Formula, Symmetry, Functional, Remark, Compression modulus [GPa], experiment
Na2AgBi3S6, "C2/m, #12", PET-MAD-S 1.6 (machine-learned potential), doubtful: the cell is unstable against strain in DFT, 48, -
rock-salt TiN, Fm-3m, LDA, -, 324, bulk modulus 292 GPa
BaMgSe2, "R-3m, #166", GGA-PBE, -, 45, -
W3Nb2, "I4/mmm, #139", PET-OMAD-S (machine-learned potential), -, 228, -
Zr3Ag3In2, Pmm2, PET-OMat-S (machine-learned potential), doubtful: it relaxed to a cell whose proportions differ from the given one's by over 8%, 80, -
GaP, "P6_3/mmc, #194", PBE+D4, -, 96, "GaP (zincblende, F-43m): bulk modulus 88.2 GPa (ultrasonic)"
Li2SrGa2, "I4/mmm, #139", PET-OMat-S (machine-learned potential), -, 32, -
In2Ga2AsBi3, R3m, PBE+D3(BJ), -, 41, -
CrFe2, "Fmmm, #69", SevenNet-l3i5 (machine-learned potential), doubtful: it relaxed to a cell whose proportions differ from the given one's by over 8%, 122, -
Sn, P63/mmc, GGA-PBE, -, 35, Sn (I41/amd): bulk modulus 52 GPa
AgTaO3, "R-3c, #167", vdW-DF, -, 165, -
simple cubic Bi, -, PET-MAD-S 1.6 (machine-learned potential), -, 47, Bi (R-3m): bulk modulus 31.3 GPa (cast)